Within MACE-MPA-0 (machine-learned potential), the (101) surface of O5 S2 Sm2 Ti2 in I4/mmm (7.5 Å thin film) is found to have a surface energy of 0.9 J/m².
Within optPBE-vdW, the (10-10) surface of Co1 La1 Zn1 in P-62m (6.1 Å thin film) (remark: doubtful: it includes the strain energy of another functional's geometry) is found to have a surface energy of 1.2 J/m².
The (001) surface of Bi1 La1 O4 in C2/c (6.2 Å thin film) was studied in HSE06, where its surface energy equals 1.0 J/m².
The (10-10) surface of Bi2 S1 Y3 in P-3m1 (14.6 Å thin film) was studied in HSE06 (remark: doubtful: it includes the strain energy of another functional's geometry), where its surface energy equals 1.2 J/m².
The (110) surface of Ru3 Sc4 Si1 in P4/mmm (11.4 Å thin film) was studied in r2SCAN+SOC (remark: doubtful: it includes the strain energy of another functional's geometry), where its surface energy equals 1.9 J/m².
Within BEEF-vdW, the (100) surface of Ni1 Sc1 Si3 in Cmmm (3.8 Å thin film) (remark: doubtful: it includes the strain energy of another functional's geometry) is found to have a surface energy of 1.5 J/m².
The (100) surface of copper indium telluride in Pmn2_1 (11.0 Å thin film) was studied in HISS+SOC (remark: doubtful: it includes the strain energy of another functional's geometry), where its surface energy equals 0.3 J/m².
The (110) surface of Co1 Mo1 Nb2 in Fm-3m (4.4 Å thin film) was studied in PBEsol, where its surface energy equals 2.5 J/m².
Within PET-MAD-S 1.6 (machine-learned potential), the (100) surface of Au5 Bi1 S4 in P-1 (4.0 Å thin film) is found to have a surface energy of 0.4 J/m².
The (100) surface of Ge2 Pd2 Pt1 in Cmc2_1 (3.8 Å thin film) was studied in HSE06 (remark: doubtful: it includes the strain energy of another functional's geometry), where its surface energy equals 1.3 J/m².
Within SevenNet-l3i5 (machine-learned potential), the (10-11) surface of Ga8 Mg1 Pd6 in R-3 (11.8 Å thin film) is found to have a surface energy of 0.8 J/m².
Within r2SCAN+rVV10, the (10-10) surface of Al3 Pd2 Rh1 Zr3 in P-62m (6.2 Å thin film) (remark: doubtful: it includes the strain energy of another functional's geometry) is found to have a surface energy of 2.3 J/m².
Within r2SCAN, the (010) surface of Pd2SnP in Pnma (9.2 Å film) is found to have a surface energy of 1.0 J/m².
Within r2SCAN, the (010) surface of F1 Se1 Tl3 in P2_1/m (6.3 Å thin film) is found to have a surface energy of 0.2 J/m².
The (10-10) surface of ScInTe2 in R-3m (10.8 Å film) was studied in PET-MAD-S 1.6 (machine-learned potential), where its surface energy equals 0.6 J/m².
Within r2SCAN, the (101) surface of Ga2 Ni2 Sr1 in I4/mmm (11.5 Å thin film) is found to have a surface energy of 1.0 J/m².